{"formula": "Mn in the core of the Σ13 (510)[001] STGB in FCC Cu", "case": "Cu-site substitution, solute areal density 3.07 nm⁻²", "xc": "DFT (PBEsol)", "Mn dopant magnetic moment [Bohr magnetons]": 3.89}